DFT results

[r2SCAN+SOC] tetragonal YBiV2O8 (space group I-4m2, no. 119): spin splitting ΔEVB = 17 meV, SOC-induced conduction-band spin splitting = 140 meV
[r2SCAN+SOC] orthorhombic La2MgH8 (space group Immm, no. 71): spin splitting ΔEVB = 0.00 meV, spin-splitting parameter α of the valence band = 0.00 eV Å, SOC-induced conduction-band spin splitting = 0.00 meV, linear spin-splitting coefficient of the conduction band = 0.00 eV Å
[r2SCAN+SOC] elpasolite Rb2KScF6 (space group Fm-3m): spin splitting ΔEVB = 0.00 meV, spin-splitting parameter α of the valence band = 0.00 eV Å, SOC-induced conduction-band spin splitting = 0.00 meV, linear spin-splitting coefficient of the conduction band = 0.00 eV Å
[r2SCAN+SOC] monoclinic La3NTe3 (space group C2/m, no. 12): spin splitting ΔEVB = 0.00 meV, spin-splitting parameter α of the valence band = 0.00 eV Å, SOC-induced conduction-band spin splitting = 0.00 meV, linear spin-splitting coefficient of the conduction band = 0.00 eV Å
[r2SCAN+SOC] rhombohedral K4ZnCl6 (space group R-3c, no. 167): spin splitting ΔEVB = 0.00 meV, spin-splitting parameter α of the valence band = 0.00 eV Å, SOC-induced conduction-band spin splitting = 0.00 meV, linear spin-splitting coefficient of the conduction band = 0.00 eV Å
[r2SCAN+SOC] ZnSnGe2O6 (space group C2/c): spin splitting ΔEVB = 0.00 meV, spin-splitting parameter α of the valence band = 0.00 eV Å, SOC-induced conduction-band spin splitting = 0.00 meV, linear spin-splitting coefficient of the conduction band = 0.00 eV Å
[r2SCAN+SOC] monoclinic KH2PO4 (space group P2/c, no. 13): spin splitting ΔEVB = 0.00 meV, spin-splitting parameter α of the valence band = 0.00 eV Å, SOC-induced conduction-band spin splitting = 0.00 meV, linear spin-splitting coefficient of the conduction band = 0.00 eV Å
[r2SCAN+SOC] trigonal SnIBr (space group P3m1, no. 156): spin splitting ΔEVB = 41 meV, spin-splitting parameter α of the valence band = 0.36 eV Å, SOC-induced conduction-band spin splitting = 18 meV, linear spin-splitting coefficient of the conduction band = 0.53 eV Å
[r2SCAN+SOC] rhombohedral PbHgF6 (space group R-3, no. 148): spin splitting ΔEVB = 0.00 meV, spin-splitting parameter α of the valence band = 0.00 eV Å, SOC-induced conduction-band spin splitting = 0.00 meV, linear spin-splitting coefficient of the conduction band = 0.00 eV Å
[r2SCAN+SOC] monoclinic TlAg2RhCl8 (space group P2/m, no. 10): spin splitting ΔEVB = 0.00 meV, spin-splitting parameter α of the valence band = 0.00 eV Å, SOC-induced conduction-band spin splitting = 0.00 meV, linear spin-splitting coefficient of the conduction band = 0.00 eV Å
[r2SCAN+SOC] cubic Rb2InNpO6 (space group Fm-3m, no. 225): spin splitting ΔEVB = 0.00 meV, spin-splitting parameter α of the valence band = 0.00 eV Å, SOC-induced conduction-band spin splitting = 0.00 meV, linear spin-splitting coefficient of the conduction band = 0.00 eV Å
[r2SCAN+SOC] monoclinic NaTlBaO3 (space group C2/c, no. 15): spin splitting ΔEVB = 0.00 meV, spin-splitting parameter α of the valence band = 0.00 eV Å, SOC-induced conduction-band spin splitting = 0.00 meV, linear spin-splitting coefficient of the conduction band = 0.00 eV Å
[r2SCAN+SOC] monoclinic ordered SiSe0.5S1.5 (space group Cm, no. 8): spin splitting ΔEVB = 11 meV, SOC-induced conduction-band spin splitting = 4 meV
[r2SCAN+SOC] RbMgAuS2 (space group Cmme): spin splitting ΔEVB = 0.00 meV, spin-splitting parameter α of the valence band = 0.00 eV Å, SOC-induced conduction-band spin splitting = 0.00 meV, linear spin-splitting coefficient of the conduction band = 0.00 eV Å
[r2SCAN+SOC] orthorhombic Ag2BiO3 (space group Pnn2, no. 34): spin splitting ΔEVB = 0.00 meV, SOC-induced conduction-band spin splitting = 45 meV, linear spin-splitting coefficient of the conduction band = 0.27 eV Å
[r2SCAN+SOC] monoclinic Ca4AsBr5 (space group C2/m, no. 12): spin splitting ΔEVB = 0.00 meV, spin-splitting parameter α of the valence band = 0.00 eV Å, SOC-induced conduction-band spin splitting = 0.00 meV, linear spin-splitting coefficient of the conduction band = 0.00 eV Å
[r2SCAN+SOC] MoTe2 (space group P63mc): spin splitting ΔEVB = 0.00 meV, SOC-induced conduction-band spin splitting = 4 meV
[r2SCAN+SOC] C14H10O4 (space group P2/c): spin splitting ΔEVB = 0.00 meV, spin-splitting parameter α of the valence band = 0.00 eV Å, SOC-induced conduction-band spin splitting = 0.00 meV, linear spin-splitting coefficient of the conduction band = 0.00 eV Å
[r2SCAN+SOC] rhombohedral La2MgHfO6 (space group R-3, no. 148): spin splitting ΔEVB = 0.00 meV, spin-splitting parameter α of the valence band = 0.00 eV Å, SOC-induced conduction-band spin splitting = 0.00 meV, linear spin-splitting coefficient of the conduction band = 0.00 eV Å
[r2SCAN+SOC] Rb2CrO4 (space group Pnma): spin splitting ΔEVB = 0.00 meV, spin-splitting parameter α of the valence band = 0.00 eV Å, SOC-induced conduction-band spin splitting = 0.00 meV, linear spin-splitting coefficient of the conduction band = 0.00 eV Å
[r2SCAN+SOC] orthorhombic LaAgSe2 (space group P212121, no. 19): spin splitting ΔEVB = 5 meV, spin-splitting parameter α of the valence band = 0.14 eV Å, SOC-induced conduction-band spin splitting = 7 meV, linear spin-splitting coefficient of the conduction band = 0.09 eV Å
[r2SCAN+SOC] triclinic C44H26 (space group P-1, no. 2): spin splitting ΔEVB = 0.00 meV, spin-splitting parameter α of the valence band = 0.00 eV Å, SOC-induced conduction-band spin splitting = 0.00 meV, linear spin-splitting coefficient of the conduction band = 0.00 eV Å
[r2SCAN+SOC] half-Heusler ZrCoSb: spin splitting ΔEVB = 0.00 meV, spin-splitting parameter α of the valence band = 0.08 eV Å, SOC-induced conduction-band spin splitting = 4 meV, linear spin-splitting coefficient of the conduction band = 0.11 eV Å
[r2SCAN+SOC] Cs5GaBr6 (space group C2/m): spin splitting ΔEVB = 0.00 meV, spin-splitting parameter α of the valence band = 0.00 eV Å, SOC-induced conduction-band spin splitting = 0.00 meV, linear spin-splitting coefficient of the conduction band = 0.00 eV Å